Calculations on InAlGaAs2Sb (space group P1) with hybrid DFT (HSE06) yield a volume of 27 Å³/atom.